Calculated properties

Task: estimate the a collision-limit estimate on CCSD(T)//PBE0-D3(BJ) result for the gas-phase reaction [In(SH)3]2 → 2 In(SH)3 (remark: not checked against measurements).
Answer: log10(k∞,max/s⁻¹) at 200 °C 5.7, log10(k∞,max/s⁻¹) at 300 °C 8.0 and log10(k∞,max/s⁻¹) at 400 °C 9.6